DFT results

Crystal & Symmetry & System & Method & Result \\
\hline
h-BN & P6₃/mmc & ε_[0001] = -1.6%, uniaxial & rev-vdW-DF2 & lowest zone-center optical phonon frequency (negative if imaginary) 39.15 cm⁻¹ \\
RbTl2Bi & Fm-3m & - & SevenNet-0 (machine-learned potential) & lowest zone-center optical phonon frequency (negative if imaginary) 44.44 cm⁻¹ \\
Sn₂NiAg₅ & Pm & - & SevenNet-0 (machine-learned potential) & lowest zone-center optical phonon frequency (negative if imaginary) 51.41 cm⁻¹ \\
CaLi₄N₂ & I4₁/amd & - & MACE-MPA-0 (machine-learned potential) & lowest zone-center optical phonon frequency (negative if imaginary) 92.43 cm⁻¹ \\
HfWSi & P3m1 & - & DFT-r2SCAN & lowest zone-center optical phonon frequency (negative if imaginary) 109.4 cm⁻¹ \\
Ga3AlN4 & P-43m & - & DFT-PBE & lowest zone-center optical phonon frequency (negative if imaginary) 185.9 cm⁻¹; average ε∞ 5.603; n∞ (orientational average) 2.367; double refraction (ne − no) 0.000 \\
Hf3Sn3N8 & P-6 & on the lattice of Ge3Sn3N8 & PET-OMAD-S (machine-learned potential) & lowest zone-center optical phonon frequency (negative if imaginary) -235.0 cm⁻¹ \\
Ru₂Ta₄C₃N₃ & P-62m & - & SevenNet-l3i5 (machine-learned potential) & lowest zone-center optical phonon frequency (negative if imaginary) 62.21 cm⁻¹ \\
AlGa₂P₃ & P3m1 & +2% biaxial strain parallel to (0001) & CHGNet 0.3.0 (machine-learned potential) & lowest zone-center optical phonon frequency (negative if imaginary) 47.95 cm⁻¹ \\
CuGdSb & P6₃/mmc & - & PET-OMat-S (machine-learned potential) & lowest zone-center optical phonon frequency (negative if imaginary) 51.72 cm⁻¹ \\
IrPdPt₂Si₄ & Pm & - & PET-OMat-S (machine-learned potential) & lowest zone-center optical phonon frequency (negative if imaginary) 49.95 cm⁻¹ \\
Mg₂Cl₃Br & P3m1 & - & PBE+D3(BJ) & lowest zone-center optical phonon frequency (negative if imaginary) 24.69 cm⁻¹; average ε∞ 3.034 \\